Simulation summary

## Zr2PdSb3 (100) in P-4m2, outermost layer half a plane of ZrSb2, subsurface ZrPdSb
r2SCAN meta-GGA results
vertical relaxation of surface zirconium (negative towards the centre of the slab): -0.29 Å

## zinc-blende BP in F-43m, interstitial B
r2SCAN with HSE06 band edges results
no. of unpaired electrons for defect charge +2: 1
no. of unpaired electrons for defect charge +1: 0.00
no. of unpaired electrons for defect charge 0: 1
no. of unpaired electrons for defect charge -1: 0.00